First-principles data

rev-vdW-DF2 predicts that the band of the O-H stretch of hydrogen-bonded OH bonded to Si (2 modes per cell) at the reacting site before the step B-O-H* + HfCl4 → B-O-HfCl3* + HCl (earlier: BCl3 binds at O-H and loses Cl as HCl, then H2O replaces the grafted group's Cl with OH, releasing HCl (twice)) on hydroxylated α-cristobalite SiO2(101) (single silanols, 4.9 OH/nm²) (simulation cell of 1.6 nm²) has a mean bond distance of the stretching bonds of 0.983 Å.